Computed values

LDA run on Ga2AlAs3 (space group P31m) finished: computed band gap = 0.54 eV
PET-OMat-S (machine-learned potential) run on Nb2Mn3Ge (space group P63/mmc), Ta substituting for Nb, 1 in 12 finished: ΔE_sub = 0.00 eV
r2SCAN+rVV10 run on monoclinic Ga3Al3P5As (space group P2), Va_P⁰ (site 2 of 3), 24-atom cell, from the pure elements (remark: doubtful: it includes the strain energy of another functional's geometry) finished: formation enthalpy = 4.15 eV
HSE06 run on triclinic HfNb5C4 (space group P-1) finished: density of states within about 0.4 eV of the Fermi energy = 0.311 states/eV per atom
MS1 run on rhombohedral Ba2LaTaO6 (space group R-3), Ca_Ta, 1 in 4 (remark: doubtful: it includes the strain energy of another functional's geometry) finished: ΔE_sub = 7.86 eV
GGA-PBEsol run on MoCr4 (space group I4/m), (100) surface, 16.1 Å film finished: density of states within about 0.2 eV of the Fermi energy = 0.888 states/eV per atom
HSE06 run on tetragonal Rh3NiZn4 (space group P4/mmm), Ga_Zn (14-fold site), 12.5% Ga finished: density of states within about 0.4 eV of the Fermi energy = 0.316 states/eV per atom
HSE06 run on tetragonal FeZn2 (space group I4_1/amd), (001)-oriented surface, 5.4 Å film finished: magnetic moment per atom = 0.90 μB per atom
HSE06 run on BeCdSe2 (space group Pna21), (100) surface, 10.1 Å film finished: ionization potential = 6.39 eV
GGA-PBEsol run on cubic Fe2GaAl (space group Pm-3m), Cu_Ga (site 1 of 2), 1 in 8 finished: ΔE_sub = 0.94 eV
WC run on Ni4S, (001) slab, about 10 Å thick finished: density of states within about 0.2 eV of the Fermi energy = 1.222 states/eV per atom
HSE06 run on WSi, (101) slab, about 11 Å thick, with Ge for the outermost Si finished: density of states within about 0.2 eV of the Fermi energy = 0.230 states/eV per atom